DFT results

Calculations on the (100) surface of ScNb2Si2 (P4/mbm) (17.1 Å film) with r2SCAN+D3(BJ)-ATM yield a density of states within about 0.2 eV of the Fermi level of 0.626 states/eV per atom.
With HLE17, we obtain for K substituting for Ba in Ba2In2O5 (C2/m) (25% K) a net spin moment of the cell of 1.004 μB and a largest spin moment on one atom of 0.484 μB.
Calculations on Sb substituting for Mg in Mg2SiO4 (Fd-3m) (1 in 16) with DFT-HSE06 (remark: doubtful) yield a computed widest gap near the Fermi level of 1.779 eV. In the lab, undoped Mg2SiO4 (forsterite, Pnma) shows a band gap of 8.4 eV (single crystal).
Calculations on palladium-site nickel (Ni_Pd) (next to 6 Sn and 3 Y) in YPdSn (P31m) (1 out of 9) with r2SCAN+rVV10 yield a density of states within about 0.4 eV of the Fermi level of 0.366 states/eV per atom.